[r2SCAN-L] Mn₂VCr₃W₂O₁₆ (Imm2, no. 44) (remark: not the ground state): D(E) averaged from about 0.4 eV below to about 0.4 eV above EF = 0.278 states/eV per atom, DOS spin polarization near EF = 83.51 %, largest on-site spin moment = 3.647 μ_B
[r2SCAN meta-GGA] Na2UF6 (P-3): largest on-site spin moment = 1.677 μ_B
[HSE06 hybrid DFT] Ca4AlSn3 (C2/c), Sc substituting for Ca, 1 in 16: substitution energy = 0.6 eV
[r2SCAN+D3(BJ)] NbTi₂Te₆ (C2/m, no. 12), 2D sheet, layer count 1: calculated band-gap energy = 0.0 eV